HSE06-D3(BJ)//r²SCAN+rVV10 run on α-quartz SiO2(0001) surface with 9.7 geminal OH groups per nm², etch step (*O)SiF3 + CHF3(g) → *OCHF2 + SiF4(g) (CHF3 breaking the last Si-O back bond; once the site has reacted with 1 HF), A_cell = 1.44 nm² finished: computed HOMO–LUMO gap of the thin slab before the step, including surface states = 7.45 eV, energy of the highest occupied state of the initial slab, referenced to vacuum = -9.12 eV, E_LUMO − E_vac of the slab before reaction = -1.67 eV, computed HOMO–LUMO gap of the thin slab after the step (including surface states, any gaseous product removed) = 7.45 eV, vacuum-aligned highest occupied level of the product slab, free of gaseous products = -8.96 eV, position of the slab's lowest empty electronic level after the step and loss of any gaseous product (vacuum level set to zero) = -1.51 eV